DFT results

When the elementary step Al(CH₃)Cl* + * → Al(CH₃)* + Cl* on Ni₂Al₃(101̄1) with Al termination is calculated with optB88-vdW//rev-vdW-DF2 (remark: the same calculation in rev-vdW-DF2 missed its lab check), the barrier height from the adsorbed reactant to the transition state is 0.04 eV.
We ran optB88-vdW//rev-vdW-DF2 on the SiHCl₃* → SiCl₃* + H* elementary reaction on Si-terminated MnP-type RhSi ((011) facet, axes b < a < c) with an F precoverage of 10.1 per nm² (1.58 nm² surface supercell) (remark: the same calculation in rev-vdW-DF2 missed its lab check on clean surfaces' barriers; the surface itself rearranges; the layer rearranges into a lower form than its reference; the layer has a lower arrangement that the search missed; counts from the reactant's rearranged layer; the top may be too high, as its layer is in a higher form than the reactant's; may include a further rebuilding of the surface) and found that its barrier height from the adsorbed reactant to the transition state is 0.81 eV.